Calculated properties

Task: estimate the GGA-PBE result for NiGe in Pm-3m (remark: without LO-TO splitting).
Answer: highest-frequency Γ mode without LO–TO splitting 135 cm^-1

Task: estimate the rev-vdW-DF2 result for In2Te5 in I4/m, #87 (remark: without LO-TO splitting).
Answer: highest-frequency Γ mode without LO–TO splitting 181 cm^-1

Task: estimate the GGA-PBE result for WNb in Pm-3m, #221 (at 4 GPa) (remark: without LO-TO splitting).
Answer: highest-frequency Γ mode without LO–TO splitting 235 cm^-1

Task: estimate the GGA-PBE result for Li2MoO4 in Fd-3m (remark: without LO-TO splitting).
Answer: highest-frequency Γ mode without LO–TO splitting 876 cm^-1